DFT results

compound; case; theory; remark; net spin on the atom (in its Voronoi cell) [electrons]
c-silicon; complex formed by a substitutional Sn impurity and a native Si interstitial, charge +1, spin 1/2, about Cs symmetry, nucleus: Si with 4 Si at 2.35 to 2.36 Å, 4.5 Å from the atom with the most spin, mean of 2 alike; DD-PBE0 on HSE06 geometries; this charge is never the stable one; 0.024
4H-silicon carbide; complex formed by an O dopant on a C site and a missing C atom, 4H polytype, charge -1, spin 1/2, on the hexagonal site of C and the quasi-cubic site of C, about Cs symmetry, nucleus: Si with 4 C at 1.88 to 1.92 Å, 4.15 Å from the atom with the most spin; DD-PBE0 on HSE06 geometries; -; 0.007
ferroelectric orthorhombic hafnium oxide; complex formed by a missing O atom and a missing O atom, charge -1, spin 1/2, on the O site with 4 Hf at a mean 2.18 Å and the O site with 4 Hf at a mean 2.18 Å, about C1 symmetry, nucleus: Hf with 6 O at 2.04 to 2.23 Å, 3.84 Å from the atom with the most spin; r2SCAN on HSE06 geometries; "this charge is never the stable one; the electron may be partly the host's own"; 0.124